Calculated properties

a-SiO2, surface OH number density = 4.1 per nm², etch step (*O)2Si(OH)2 + HF(g) → (*O)2SiF(OH) + H2O(g) (HF replacing OH, with a neighbouring group of the surface as the proton's relay), at a site where one Si atom starts bonded to O at 1.60, O at 1.63, O at 1.64, O at 1.64 Å, 1.45 nm² cell
functional: ωB97M-V//r²SCAN+rVV10 with a CCSD(T) cluster correction
remark: not checked against measurements; a better way to the gas may need less; one patch of a glass that a learned potential made; one site of one small amorphous model; the surface is metastable, as it has a lower form
desorption energy of the gaseous product: 0.24 eV